According to r2SCAN with HSE06 band edges, a F substitutional on O in HfBa$_2$O$_4$ (No. 139) (Wyckoff site 4e at 0, 0, 0.16, growth conditions giving the lowest defect formation energy) has a formation energy with Fermi level at valence band top (charge +1) of -3.53 eV and a formation energy with Fermi level at valence band top (charge 0) of 1.32 eV.
According to DFT (r2SCAN), the BiY$_3$O$_3$ (001) surface (No. 12) (top layer Y, then O, from the bulk band edges) has an ionization potential of 2.09 eV.
According to DFT (r2SCAN), an O substitutional on As in ZB gallium(III) arsenide (remark: the host may rearrange around O_As(-1)) has a transition level above valence band (+1/-1) of 0.73 eV.
At the r2SCAN+rVV10 with HSE06 band edges level, Zn on Se's site in MgZnSe2 (P3m1) (site 1a at 0 0 0.62) (remark: further charges may be stable) shows a zero phonon line (hole capture at charge +1) of 1.43 eV, a relaxation energy (hole capture at charge +1) of 0.61 eV, a mean phonon energy (hole capture at charge +1) of 18 meV, a lower bound on the Huang Rhys factor (hole capture at charge +1) of 33.0, a classical barrier to nonradiative capture (hole capture at charge +1) of 0.28 eV and an emission peak if radiative (hole capture at charge +1) of 0.82 eV.